Calculated properties

Within HSE, the Si-site vacancy in the interface region of SiO2 on a 4H-SiC(1-100) substrate (1.1 Å into the 4H-SiC from interface 2, at a site bonded to 3 C + 1 O) (remark: one site in one model; the defect moves or rebonds away from this site; includes a wider rearrangement of the stack; its rebonding leaves an atom further out short of a bond; a broken-symmetry spin state; this method missed its lab check) is found to have a transition level above valence band of 4H-SiC (0/-2) of 2.40 eV, a transition level below conduction band of 4H-SiC (0/-2) of 0.73 eV, a transition level above valence band of amorphous SiO2 (0/-2) of 4.90 eV and a transition level below conduction band of amorphous SiO2 (0/-2) of 2.57 eV. interstitial hydrogen close to the interface of Al2O3 with the (0001) face of 4H-SiC (2.5 Å into the 4H-SiC from interface 2, the C face, (000-1), of 4H-SiC against Al2O3, bonded to 1 C + 1 Si at charge +1, bonded to 1 C at charge -1) was studied in r²SCAN (remark: one site in one model; a metastable level in HSE06; the same calculation in HSE06 missed its lab check), where its transition level above valence band of 4H-SiC (+1/0) equals 1.52 eV and its transition level above valence band of 4H-SiC (0/-1) equals 1.51 eV.